First-principles data

With HSE06, we obtain for a sulfur atom occupying an oxygen lattice site (SO) in aluminum monoxycarbide [#122] (1 in 8) (remark: doubtful: it includes the strain energy of another functional's geometry) a substitution energy of 4.17 eV.